Computed values

With r²SCAN, we obtain for K2SrNb6F18 (R-3) an avg. Bader vol. (K) of 20.2 Å3, an avg. Bader vol. (Sr) of 17.4 Å3, an avg. Bader vol. (Nb) of 12.3 Å3 and an avg. Bader vol. (F) of 15.3 Å3.
Calculations on BiSc4SbTe2 (P2/m) with r2SCAN+rVV10 yield an avg. Bader vol. (Sc) of 12.5 Å3, an avg. Bader vol. (Bi) of 39.4 Å3, an avg. Bader vol. (Sb) of 38.4 Å3 and an avg. Bader vol. (Te) of 38.6 Å3.
Calculations on C16H18CuO10 (P-1) with r2SCAN+rVV10 yield an avg. Bader vol. (Cu) of 11.4 Å3, an avg. Bader vol. (H) of 4.0 Å3, an avg. Bader vol. (C) of 9.5 Å3 and an avg. Bader vol. (O) of 16.8 Å3.
Calculations on LaPtGa (P-6m2) with r²SCAN yield an avg. Bader vol. (La) of 21.7 Å3, an avg. Bader vol. (Pt) of 27.7 Å3 and an avg. Bader vol. (Ga) of 19.2 Å3.
With r2SCAN+U, we obtain for PuUKCl6 (P-31c) an avg. Bader vol. (K) of 22.7 Å3, an avg. Bader vol. (U) of 22.2 Å3, an avg. Bader vol. (Pu) of 24.3 Å3 and an avg. Bader vol. (Cl) of 37.6 Å3.
Calculations on Sr3TiRuO7 (I4mm) with r²SCAN yield an avg. Bader vol. (Sr) of 16.1 Å3, an avg. Bader vol. (Ti) of 6.7 Å3, an avg. Bader vol. (Ru) of 10.1 Å3 and an avg. Bader vol. (O) of 13.0 Å3.
Calculations on double perovskite IrCaBa2O6 with r²SCAN yield an avg. Bader vol. (Ba) of 22.9 Å3, an avg. Bader vol. (Ca) of 10.6 Å3, an avg. Bader vol. (Ir) of 10.2 Å3 and an avg. Bader vol. (O) of 13.3 Å3.
With r²SCAN, we obtain for Hf5O2N5 (Cm) an avg. Bader vol. (Hf) of 10.5 Å3, an avg. Bader vol. (O) of 11.7 Å3 and an avg. Bader vol. (N) of 12.7 Å3.